Simulation summary

CaCuP [P6₃/mmc] by optB88-vdW => lowest optical phonon at the zone centre (negative if imaginary) 81.11 cm⁻¹